First-principles data

Task: estimate the DFT-r2SCAN result for Al1 Fe6 Ga1 in Cmmm.
Answer: magnetic moment per atom 1.81 μB per atom

Q: What does DFT (LDA) give for La1 Ru1 Si3 in I4mm?
A: The magnetic moment per atom is 0.00 μB per atom.

Q: What does DFT-r2SCAN give for LiZr3Pd2N in P4/mmm?
A: The magnetic moment per atom is 0.00 μB per atom.

Q: What does DFT-r2SCAN give for Bi2 La1 Mn1 in P4/nmm (remark: the magnetic order is undecided)?
A: The magnetic moment per atom is 0.00 μB per atom.

Q: What does DFT-r2SCAN give for Ag1 In1 Mg2 S4 in Pmn2₁?
A: The magnetic moment per atom is 0.00 μB per atom.

Task: estimate the r2SCAN+U result for Mg1 Ni1 O8 Pt3 in R3̄m.
Answer: magnetic moment per atom 0.00 μB per atom

Q: What does r2SCAN+rVV10 give for Li3 O6 Sb1 Zn2 in C2/m?
A: The magnetic moment per atom is 0.00 μB per atom.

Q: What does DFT-PBEsol give for Ac1 S4 Y2 in Cmcm?
A: The magnetic moment per atom is 0.00 μB per atom.

Task: estimate the DFT-r2SCAN result for VIr2N in R3m (remark: the magnetic order is undecided).
Answer: magnetic moment per atom 0.04 μB per atom

Task: estimate the DFT-r2SCAN result for Ni2 Sb1 Zr1 in Pnma.
Answer: magnetic moment per atom 0.00 μB per atom

Q: What does DFT-r2SCAN give for Fe3 Ga2 in C2/m?
A: The magnetic moment per atom is 1.34 μB per atom.

Task: estimate the DFT-r2SCAN result for Sr3AlHfTaO9 in P3c1.
Answer: magnetic moment per atom 0.00 μB per atom

Q: What does r2SCAN+D4 give for GeH2TeO6 in P1?
A: The magnetic moment per atom is 0.00 μB per atom.

Task: estimate the r2SCAN+U result for FeMo2O4 in I41/amd (remark: the magnetic order is undecided).
Answer: magnetic moment per atom 0.00 μB per atom

Q: What does DFT-r2SCAN give for Sc8InSeS11 in P-3m1?
A: The magnetic moment per atom is 0.00 μB per atom.

Task: estimate the DFT-r2SCAN result for Ca1 O4 Zr2 in Cmcm.
Answer: magnetic moment per atom 0.00 μB per atom

Q: What does DFT-r2SCAN give for Ga1 Ni2 Si1 in P6̄m2?
A: The magnetic moment per atom is 0.00 μB per atom.

Task: estimate the DFT-r2SCAN result for Cu3 Mg2 O6 Ta1 in C2/m.
Answer: magnetic moment per atom 0.00 μB per atom

Q: What does r2SCAN+U give for SrLaMnSbO6 in Pc?
A: The magnetic moment per atom is 0.00 μB per atom.

Task: estimate the r2SCAN+rVV10 result for As3 B2 S2 in P3.
Answer: magnetic moment per atom 0.00 μB per atom

Task: estimate the DFT-r2SCAN result for Be1 In2 O6 Si1 in P2₁/c.
Answer: magnetic moment per atom 0.00 μB per atom

Task: estimate the LAK result for Ba2 O7 V2 in C2/c.
Answer: magnetic moment per atom 0.00 μB per atom

Q: What does optB86b-vdW give for Cs2 K7 Sb3 in P3̄m1?
A: The magnetic moment per atom is 0.00 μB per atom.

Q: What does DFT-r2SCAN give for Co1 Ir3 in Pm3̄m?
A: The magnetic moment per atom is 0.00 μB per atom.

Q: What does DFT-r2SCAN give for Hf3 O8 Sr2 in C2/m?
A: The magnetic moment per atom is 0.00 μB per atom.

Q: What does r2SCANh give for Mg₈Nb₇O₂₄(HCO₃) in Pm?
A: The magnetic moment per atom is 0.00 μB per atom.

Q: What does r2SCAN+rVV10 give for pyrite-type CdS2 in Pa-3?
A: The magnetic moment per atom is 0.00 μB per atom.

Task: estimate the DFT-r2SCAN result for Hg2 K1 in P6/mmm.
Answer: magnetic moment per atom 0.00 μB per atom

Task: estimate the DFT-r2SCAN result for Au2 Cu9 Pd2 Sb2 Zn3 in P4mm.
Answer: magnetic moment per atom 0.00 μB per atom

Task: estimate the DFT-r2SCAN result for LiZr3Au2N in Fd-3m.
Answer: magnetic moment per atom 0.00 μB per atom

Task: estimate the DFT-HSE06 result for Ga3 Mg3 N5 in P2/m.
Answer: magnetic moment per atom 0.00 μB per atom

Task: estimate the r2SCAN+rVV10 result for Al5 Ga2 N6 O2 Rb1 in I4̄m2.
Answer: magnetic moment per atom 0.00 μB per atom